Calculated properties

Au4 Pt4 Ti1 [Cm] / OFR2 (remark: doubtful: it includes the strain energy of another functional's geometry) / enthalpy of formation: -0.3 eV/atom
Fe1 Ir2 Rh1, (100) film, t_film ≈ 8 Å, surface ∥ parent {110}_tet, Ru replacing the outermost Fe / r2SCAN meta-GGA (remark: doubtful) / work function Φ: 5.2 eV